| Crystal | Symmetry | Method | Conduction-band effective mass [mₑ] |
|---|---|---|---|
| ScInSi2O7 | C2 | PBEsol | 0.52 |